Simulation summary

Formula, Space group, Case, Theory, Remark, Result
reaction MoH2(EtCp)2* → MoH(EtCp)2* + H* on Mo(110) precovered with 1.7 (EtCp) per nm², -, slab area 1.75 × 10⁻¹⁴ cm² per cell, RPBE//rev-vdW-DF2, "an adsorbate's ring lies on the surface, and has nearly left its metal", activation barrier from the adsorbed reactant 0.12 eV
vdW heterojunction of 1L CdCl₂ on 1L SnSe₂ with antiparallel AbC-AcB stacking order, -, "stacking listed bottom to top, anions in uppercase, layers strained to a common in-plane lattice constant", DFT (LDA), not checked against measurements, interlayer spacing between the facing atomic planes 2.954 Å; electrostatic potential step (vacuum above minus below) 106.1 mV; interlayer shear mode of rigid layers 15.4 cm-1; interlayer breathing mode of rigid layers 29.6 cm-1
Si monovacancy in the vicinity of the Si₀.₇₅Ge₀.₂₅(110)/SiO₂ interface with Si₀.₇₅Ge₀.₂₅ biaxially strained to the Si lattice parameter, -, "Si₀.₇₅Ge₀.₂₅ side of interface 1, depth 8.7 Å, 4 Si first neighbours", DFT (r2SCAN), one site in one model; a nearby site is lower; a lower state of another sort isn't counted; the same calculation in HSE06 missed its lab check, transition level above valence band of Si0.75Ge0.25 (0/-1) 0.29 eV; transition level above valence band of Si0.75Ge0.25 (-1/-2) 0.41 eV
"(010)-oriented α-phase MoO₃ (initially adsorbate-free) with 2 Cl substituted per O removed, at 1.5 O removed per nm²", -, "periodic surface cell, 1.29 nm² in area", r2SCAN+rVV10, "a rebuilt layer, which a real surface needn't reach; the slab may be too thin", mean Bader charge before the modification (surface Mo bonded to 1 Cl of the added atoms) 2.80 e; mean Bader charge after the modification (surface Mo bonded to 1 Cl of the added atoms) 2.73 e; mean length of the intact back bonds to O before the modification (surface Mo bonded to 1 Cl of the added atoms) 1.919 Å; mean length of the intact back bonds to O after the modification (surface Mo bonded to 1 Cl of the added atoms) 1.895 Å
α-Al₂O₃, "R3̄c, No. 167", "defect pair of Ca substituting for Al and Cu in an interstitial position, charge 0, atom: Al with 6 O at 1.80 to 2.14 Å and 1 Cu at 2.17 Å, 2.2 Å from the defect", r2SCAN ΔSCF, "such values missed their lab check, which had only other elements", core-level Al 2p binding-energy shift (relative to the perfect crystal) -0.25 eV; initial-state part of the Al 2p shift (relative to the perfect crystal) -0.02 eV; final-state (screening) part of the Al 2p shift (relative to the perfect crystal) -0.23 eV
HfZrO4, Pc, "Sc on Hf's site next to a vacancy of O, polar orthorhombic phase, Hf and Zr in alternate (001) planes, charge +1, on the O site with 2 Hf at 2.04 to 2.13 Å and 1 Zr at 2.17 Å", DFT (r2SCAN), -, Bader charge of O (one atom 2.0 Å from the defect's centre) -1.35 e; Bader charge of O (one atom 2.2 Å from the defect's centre) -1.36 e; Bader charge of O (one atom 2.3 Å from the defect's centre) -1.31 e; Bader charge of O (one atom 2.6 Å from the defect's centre) -1.33 e; Bader charge of O (one atom 2.7 Å from the defect's centre) -1.33 e; Bader charge of O (one atom 2.8 Å from the defect's centre) -1.34 e
"breaking of the Si-O bond in a cluster model of SiO₂, SiF₃-OSiH₃, on reaction with HF₂⁻ in the aqueous phase", -, "associative alternative to the lowest reaction path identified, at 1 M etchant with 2 more explicit waters", ωB97M-V/SMD//B3LYP-D4, "this method missed its lab check; rough, as a constrained structure stands in for a saddle", Gibbs energy barrier at 25 °C (largest rise from the reactants or any minimum reached first) 28.2 kJ/mol
Sc(C₂H₄NO₂)₂(H₂O)₃⁺ (aq), -, "capped octahedral, singlet, ligand bound by 2 amine N and 2 carboxyl O; ligand, in any protonation state: glycinate", B3LYP-D4/C-PCM with no outer waters, -, highest harmonic wavenumber 3830 cm-1
C, Fd-3m, "Co on C's site at the 90° Shockley partial, Burgers vector 1/6⟨112⟩, line along ⟨110⟩, glide plane (111), core structure: glide set, with the double-period reconstruction, one defect per 10.1 Å of line", HSE06 on r2SCAN geometries, the same calculation in r2SCAN missed its lab check in Si, "binding energy to the dislocation (positive if they attract, charge 0) 3.02 eV; binding energy to the dislocation (positive if they attract, charge +1) 1.98 eV; binding energy to the dislocation (positive if they attract, charge -1) 3.48 eV; binding energy to the dislocation (positive if they attract, charge -2) 5.02 eV"
wurtzite ZnO, "P6₃mc, No. 186", "defect pair of Cu substituting for Zn and an O-site vacancy, N↑ − N↓ equivalent to 1 μB at q = +2 and 0 μB at q = +1", DFT (r2SCAN), "such barriers missed their lab check, and real ones can be far lower", classical capture barrier from the configuration-coordinate curves (electron capture at charge +2) 0.00 eV; Marcus capture barrier (electron capture at charge +2) 0.00 eV; classical capture barrier from the configuration-coordinate curves (hole capture at charge +1) 0.00 eV; Marcus capture barrier (hole capture at charge +1) 0.00 eV
perovskite-phase BaZrO₃ with 1 magnesium substituted for zirconium and 1 oxygen vacancy for every 8 formula units, -, "most stable ordering identified (P4mm), optimized at zero stress", r2SCAN+rVV10, not checked against measurements; its symmetry isn't settled, mean bond length of Ba 2.946 Å; shortest bond of Ba 2.865 Å; effective coordination number of Ba 11.3; largest displacement of Ba from its ideal site 0.11 Å; mean bond length of Zr 2.087 Å; shortest bond of Zr 1.905 Å
α-cristobalite SiO2(101) with 4.9 single silanols per nm², -, "band of the O-H stretch of hydrogen-bonded OH bonded to Si (the lower in wavenumber of 2 such; one mode per cell) at the reacting site after the step O-H* + SiMe3(OMe) → O-SiMe2(OMe)* + CH4, 1.6 nm² cell", r2SCAN+rVV10, such values missed their lab check in r2SCAN+rVV10; the product may have lower forms, harmonic wavenumber 3427 cm-1; harmonic wavenumber with D in place of H 2498 cm-1
"dangling bond on Si bonded to two C and one O, near the interface between SiO₂ and the underlying 3C-SiC(001)", -, "0.8 Å into the 3C-SiC from interface 1, total charge 0, reaction: Si• + H2 → Si-H + H", RPBE, one path at one site in one model; the products have a lower arrangement; no saddle lies above both ends; the same calculation in HSE06 missed its lab check, reverse barrier 0.00 eV
single interstitial Ca atom in a-Zr₂Al₂O₇, -, "total charge +2, EF halfway between the band edges, sample mean over cells with the metal at each cell's lowest-energy site", HSE06 on r2SCAN geometries, not checked against measurements; a learned potential made the glass, solution energy (against a free Ca atom) -5.95 eV
bare (100)-oriented MgO surface, -, "ordered monolayer of the thiol C12H26S (R-SH → RS* + H*, R = dodecyl, H* on a surface anion), 2-molecule cell, 4.55 molecules/nm²", rev-vdW-DF2, "not checked against measurements; protons moved, so the layer isn't quite the equation's product", "reaction energy per molecule (from the uncoated surface and the gas, negative if favourable) -1.46 eV; reaction energy per area (from the uncoated surface and the gas, negative if favourable) -6.6 eV/nm²"
polar orthorhombic Hf₀.₅Zr₀.₅O₂ (space group Pca2_1) with 3.12% of the cations replaced by Ge and 3.12% by Ce, -, "stress-free, Hf₁₅Zr₁₅GeCeO₆₄ SQS supercell, one configuration", r2SCAN+rVV10, -, mean Bader charge of Ge 2.50 e; mean Bader charge of Hf 2.73 e; mean Bader charge of Zr 2.69 e; mean Bader charge of Ce 2.41 e; mean Bader charge of O -1.35 e
bare W(110), -, "surface W atom (bonded to 10 W, and to As of the adsorbate; 0.1 Å above the adsorbate-free surface's top heavy atom) beside intact adsorbed AsH3, coverage 0.88 per nm²", r2SCAN+rVV10, "at best metastable, as a reacted form is lower", shortest bond length W-W 2.75 Å; longest bond length W-W 3.17 Å; bond length W-As (to the adsorbate) 2.59 Å
"amorphous multicomponent oxide with In, Ga and Zn cations in a mole ratio of 3:2:1", -, "O atom (bonded to 2 In and 1 Ga; 3.97 Å from the defect) at an O vacancy (charge +2; the missing O was bonded to 1 In, 1 Ga and 1 Zn; nearest metals In at 2.2 Å, Ga at 2.5 Å, Zn at 2.7 Å, Zn at 2.7 Å and In at 3.5 Å)", HSE06 on r2SCAN geometries, such values missed their lab check; a learned potential made the glass, quadrupole coupling C_Q of ¹⁷O 4.04 MHz
rhombohedral LaAlO₃, "R3̄c, No. 167", "Co substituting for Al, total magnetic moment 2 μB for q = 0 and 3 μB for q = -1, metastable configuration at q = 0", HISS, a lower electronic state was found; such values missed their lab check, vertical emission energy if radiative (electron capture at charge 0) 2.38 eV; vertical photoionization energy (electron release from charge -1) 5.07 eV; vertical emission energy if radiative (hole capture at charge -1) 1.09 eV; vertical photoionization energy (hole release from charge 0) 3.78 eV
wurtzite-phase CdS (P6_3mc) with an I concentration of 5.5×10²⁰ cm⁻³ (2.78% of the S sites), -, "regular array of uncharged dopant atoms, r2SCAN+rVV10-optimized cell of the undoped host, spin-orbit effects omitted", DFT (r2SCAN), not checked against measurements, "band velocity relative to the undoped band's (corrected for the array's band folding, at the Fermi surface) 1; spectral weight kept by the unfolded band (at the Fermi surface) 98 %; share of the band on I (at the Fermi surface) 1.1 %; share of the band on the replaced atom before doping (at the Fermi surface) 1.5 %"
Si3N4, P31c, "α-Si3N4-type structure, in tension along [0001], other stresses relaxed", DFT (r2SCAN), -, true tensile stress (at 30% tensile strain) 58.1 GPa
aqueous cleavage of the Si-H bond of SiF3-H by F⁻ with NH4⁺, -, "associative mechanism, not the lowest pathway located, 3 additional explicit waters, preformed etchant complex at 1 mol/L", ωB97M-V/SMD//B3LYP-D4, "this method missed its lab check; rough, as a constrained structure stands in for a saddle", Gibbs energy barrier at 25 °C (largest rise from the reactants or any minimum reached first) 70.3 kJ/mol
(2×1) phase of Br-covered Si(001), -, "neutral S atom on Si's site, slab model with a 2.36 nm² lateral cell", HSE06-D3(BJ)//r2SCAN+rVV10, r2SCAN+rVV10 missed its lab check; its electronic state is in doubt; the dopant has lost some of that site's bonds, segregation energy from the ninth atomic layer to the second atomic layer (negative if favourable) -0.40 eV
Si-Si oxidation in SiH(OH)₂-SiH₃ (Si cluster model) by aqueous H₂O₂ + HF, -, "microsolvated by 3 additional waters, 1 M etchant with its components preassociated, oxidation via a stepwise route", B3LYP-D4/C-PCM, this method missed its lab check, Gibbs energy rise at 25 °C (between the two points that set ωB97M-V's barrier) 74.9 kJ/mol
"P-doped silica glass (PSG, atomic P/Si = 1/8, Si₃₂P₄O₇₄ supercell)", -, "reaction P=O + HCl → P(Cl)-OH of one molecule with one P=O bond, double bond of 1.45 Å with low transition-state and product energies, the attacked P in 4-fold O coordination, the double-bonded O in 1-fold P coordination", r2SCAN on r2SCAN+rVV10 geometries, the same calculation in r2SCAN+rVV10 missed its lab check on reaction energies; the glass is a bond-switching model, "reaction energy (from the free gas and the empty glass, negative if favourable) 0.95 eV"
"amorphous multicomponent oxide with In, Ga and Zn cations in a mole ratio of 1:3:6", -, "O atom (bonded to 1 In and 2 Ga; 3.40 Å from the defect) at an O vacancy with one H 3.7 Å away (charge -1; as H on metal; the missing O was bonded to 1 Ga and 3 Zn; the metals nearest to the vacant site are Ga at 1.3 Å, Ga at 1.7 Å, Zn at 2.3 Å, Zn at 3.3 Å and Zn at 3.4 Å)", DFT (r2SCAN), "not checked against measurements; a learned potential made the glass; metals trap two of the electrons, and in HSE06 such forms are almost never as stable as charge +1; without the cell's charged background, about 0.2 eV higher per unit of positive charge; with the core hole its sign may differ", initial-state O 1s binding-energy shift (relative to its element's mean in the defect-free film) 0.32 eV; initial-state O 1s binding-energy shift (relative to the same atom without the defect) 0.11 eV
baddeleyite (ZrO₂), -, "Pt substituting for Zr, total magnetic moment 1 μB for q = -3 and 0 μB for q = -4, metastable configuration at q = -3", HISS, it has rearranged away from the named sites; one charge is never the lowest (negative U); the host also self-traps holes; such values missed their lab check, emission width at 0 K (hole capture at charge -4) 0.44 eV
gaseous ZnEt, -, name: ethylzinc, binary-encounter-Bethe (BEB) theory on G0W0 levels//ωB97X-D3(BJ), this method missed its lab check, peak total electron-impact ionization cross section 9.78 Å²
the reaction MoF6* → MoF5* + F* on Si-terminated tetragonal MoSi2(112) precovered with 4.8 I per nm², -, 1.24 nm² cell, RPBE//rev-vdW-DF2, "the surface itself rearranges; the layer rearranges into a higher form than its reference, and a lower one may exist; any barrier to entering the layer is left out", energy of the transition state relative to the gas-phase reactant 0.65 eV
low-density a-InGaZnO₄ model with ρ = 5.53 g·cm⁻³, -, "O atom (bonded to 1 In, 1 Ga and 1 Zn; 2.79 Å from the defect) at an O vacancy with one H 2.5 Å away (charge -1; as H on metal; the missing O was bonded to 4 In; the metals nearest to the vacant site are In at 1.9 Å, In at 2.0 Å, In at 2.5 Å, In at 2.7 Å and Ga at 3.6 Å)", DFT (r2SCAN), "not checked against measurements; a learned potential made the glass; metals trap two of the electrons, and in HSE06 such forms are almost never as stable as charge +1; includes a lasting rearrangement of the glass; without the cell's charged background, about 0.2 eV higher per unit of positive charge; with the core hole its sign may differ", initial-state O 1s binding-energy shift (relative to its element's mean in the defect-free film) 0.32 eV; initial-state O 1s binding-energy shift (relative to the same atom without the defect) 0.28 eV
WC, "P6̄m2, No. 187", "Fe diffusion by exchange with a vacancy, replacing tungsten, with a tungsten-site vacancy as its partner", optB86b-vdW on r2SCAN geometries, -, magnetic moment of Fe (in the lowest state) 0 μB
La-incorporated HfO₂/SiO₂ on Si(001), -, "Si dangling bond (backed by two Si and one O) with added Cl (charge 0; 0.4 Å into the amorphous SiO2 from the Si/SiO2 interface at the channel's lower face; nearest its centre are Cl at 1.0 Å, Si at 1.0 Å and O at 2.2 Å) in a stack", PBEsol on HSE06 geometries, atoms' shifts narrowly missed their lab check; one small model of the interface, initial-state Si 2p binding-energy shift caused by the defect (mean over 2 atoms 4.9 Å from the defect's centre) -0.01 eV